Q: What does r²SCAN+rVV10, with faces that a learned potential relaxed and DFT didn't give for Sn$_2$Au (Pbca)?
A: The 5 nm particle formation energy from slabs optimized with a machine learning potential rather than DFT is 0.063 eV per atom.

Task: estimate the r²SCAN, with faces that a learned potential relaxed and DFT didn't result for MnNdO$_4$ (P2$_1$/c).
Answer: 5 nm particle formation energy from slabs optimized with a machine learning potential rather than DFT -2.508 eV per atom

Task: estimate the r²SCAN+rVV10, with faces that a learned potential relaxed and DFT didn't result for MgZrO3 (R3c) (face: (0 1 2)).
Answer: 5 nm particle formation energy from slabs optimized with a machine learning potential rather than DFT -3.263 eV per atom

Task: estimate the r²SCAN+rVV10, with faces that a learned potential relaxed and DFT didn't result for In$_2$BaP$_2$ (P2$_1$/m).
Answer: 5 nm particle formation energy from slabs optimized with a machine learning potential rather than DFT -0.623 eV per atom

Task: estimate the r²SCAN+rVV10, with faces that a learned potential relaxed and DFT didn't result for CdCuAgSiSe$_4$ (Pc).
Answer: 5 nm particle formation energy from slabs optimized with a machine learning potential rather than DFT -0.353 eV per atom

Q: What does r²SCAN, with faces that a learned potential relaxed and DFT didn't give for C$_6$H$_8$N$_4$ (Pna2$_1$)?
A: The 5 nm particle formation energy from slabs optimized with a machine learning potential rather than DFT is -0.032 eV per atom.

Task: estimate the r²SCAN, with faces that a learned potential relaxed and DFT didn't result for FeZr$_3$Si$_3$ (C2/m).
Answer: 5 nm particle formation energy from slabs optimized with a machine learning potential rather than DFT -0.555 eV per atom

Task: estimate the r²SCAN+rVV10, with faces that a learned potential relaxed and DFT didn't result for In$_2$Zn$_3$Se$_6$ (Cm).
Answer: 5 nm particle formation energy from slabs optimized with a machine learning potential rather than DFT -0.620 eV per atom